Simulation summary

PtGeS3 (No. 62)
functional: vdW-DF-cx
density: 6.35 g/cc
signed distance to the hull of all other phases (positive above): 100 meV/atom

ordered MgSe0.2S0.8 (No. 139), (001)-oriented surface
functional: r²SCAN
surface energy σ: 0.39 J/m2

Al9Co2Fe8Si (No. 83)
functional: r²SCAN
K0: 150 GPa

Al2CuLiTe4 (No. 82)
functional: r2SCAN+rVV10
ΔEf: -0.60 eV atom⁻¹

Co2PrAs2 (No. 139)
functional: r²SCAN
remark: 4f moments left out; the magnetic order is undecided
largest atom-resolved magnetic moment: 0.99 μB
saturation magnetization: 0.27 T
spin polarization ratio at the Fermi energy (absolute value): 5 %
energy of the lowest non-ferromagnetic order relative to the ferromagnetic state: 0.0 meV per magnetic atom

AlMn3Th2 (No. 166), (11-20)-oriented surface
functional: r²SCAN
electron work function: 3.56 eV

ZrV2O6 (Pca21)
functional: r2SCAN+U
ΔEf: -2.91 eV atom⁻¹

Co2MnO6H (No. 8)
functional: r²SCAN
atomic volume: 8.3 A^3/atom